Task: estimate the r2SCAN+rVV10 result for ZnZrNI3 (Pmmn).
Answer: effective mass of electrons 0.45 m0

Q: What does r²SCAN give for Sr3PbO4 (R3m)?
A: The effective mass of electrons is 1.06 m0.

Q: What does r²SCAN give for SrCaCdO3 (C2/m)?
A: The effective mass of electrons is 0.35 m0.

Task: estimate the r2SCAN+rVV10 result for ordered Sn0.5Ge0.5Te (R3m).
Answer: effective mass of electrons 0.20 m0

Q: What does r2SCAN+rVV10 give for GaAlS3 (Cc)?
A: The effective mass of electrons is 0.58 m0.

Task: estimate the r²SCAN result for LaAcO2Te (I4mm).
Answer: effective mass of electrons 0.67 m0

Task: estimate the r2SCAN+rVV10 result for SrAgP (P63/mmc).
Answer: effective mass of electrons 0.55 m0

Q: What does r2SCAN+rVV10 give for AgYTe2 (P3m1)?
A: The effective mass of electrons is 0.68 m0.

Task: estimate the r2SCAN+rVV10 result for CaP2Br2 (P21).
Answer: effective mass of electrons 0.51 m0

Q: What does r2SCAN+rVV10 give for In4V2O7 (P-3m1)?
A: The effective mass of electrons is 1.84 m0.

Q: What does r²SCAN give for KAgO (Cmme)?
A: The effective mass of electrons is 0.97 m0.

Task: estimate the r²SCAN result for InNbO3 (R-3).
Answer: effective mass of electrons 2.01 m0

Q: What does r2SCAN+rVV10 give for TlGe2I5 (I4/mcm)?
A: The effective mass of electrons is 0.27 m0.

Task: estimate the r²SCAN result for thallium(I) arsenate (Imm2).
Answer: effective mass of electrons 0.42 m0

Task: estimate the r2SCAN+rVV10 result for Rb2P2S6 (Immm).
Answer: effective mass of electrons 0.90 m0

Task: estimate the r²SCAN result for ScInSi2Te6 (R3).
Answer: effective mass of electrons 0.49 m0

Task: estimate the r²SCAN result for Hg3Se2Br2 (Pmc21).
Answer: effective mass of electrons 0.09 m0

Q: What does r²SCAN give for PbGaBr3 (R3c)?
A: The effective mass of electrons is 1.07 m0.

Task: estimate the r²SCAN result for Ca5Si2N6 (C2/m).
Answer: effective mass of electrons 0.98 m0

Task: estimate the r2SCAN+D4 result for SiH (Pnma).
Answer: effective mass of electrons 0.32 m0

Q: What does r²SCAN give for LiPSe2 (Pc)?
A: The effective mass of electrons is 0.52 m0.

Task: estimate the r2SCAN+rVV10 result for PbIn2S4 (Fd-3m).
Answer: effective mass of electrons 0.48 m0

Task: estimate the r²SCAN result for KLiO (P4/nmm).
Answer: effective mass of electrons 0.56 m0

Q: What does r2SCAN+rVV10 give for ordered MnI1.5Br0.5 (P3m1)?
A: The effective mass of electrons is 1.35 m0.